| formula | case | theory | remark | result |
|---|---|---|---|---|
| Si(111) with one H bonded to every outermost Si atom | etch step H2O2(g) → H2O (near the surface, with no covalent bond to it) + O (on its neighbour Si and the site's own Si), with the surface's Si-Si (the named bond) parted (the first reaction of H2O2 near the Si-Si back bond of (*Si)2Si(OH)2; once the site has reacted with 1 H2O), 1.15 nm² cell | HSE06-D3(BJ)//r2SCAN+rVV10 | r2SCAN+rVV10 missed its lab check on barriers; another bond may react more easily | intrinsic barrier from the adsorbed state 0.98 eV; ETS − E_separated reactants 0.48 eV; activation energy of the reverse reaction 5.85 eV |
| clean Mo(110) | reaction [C6H5N]H* + MoO2Cl2 → [C6H5N]MoO2Cl* + HCl at a full inhibitor layer of aniline (bound by aniline → C6H6N* + ½ H2; 2.6 per nm²), 1.54 nm² cell | rev-vdW-DF2//r2SCAN+rVV10 | not checked against measurements; the adsorbed precursor is ionized, so this holds only at about one per cell | transition-state energy relative to the adsorbed state 1.59 eV |
| amorphous Al2O3 with 7.2 OH/nm² | reaction OH* + benzotriazole → C6H4N3* + H2O, 1.11 nm² cell | optB88-vdW//r2SCAN+rVV10 | r2SCAN+rVV10 missed its lab check on barriers; a higher saddle may lie on the way; includes a surface proton's move; one patch of a glass that a learned potential made; other bonds change too; the slab has a lower form | transition-state energy relative to the adsorbed state 0.59 eV |
| (101)-oriented α-cristobalite SiO2 with 4.9 single surface silanol groups per square nanometer | etch step (*CH2)SiF2(CH3) + HF(g) → *CH3 + SiF3(CH3)(g) (HF breaking the last Si-C back bond), 1.63 nm² cell | HSE06-D3(BJ)//r2SCAN+rVV10 | r2SCAN+rVV10 missed its lab check on barriers | ΔE‡ relative to the adsorbed reactants 1.98 eV; energy of the transition state with respect to the infinitely separated reactants 1.38 eV; reverse activation energy relative to the adsorbed products 2.79 eV |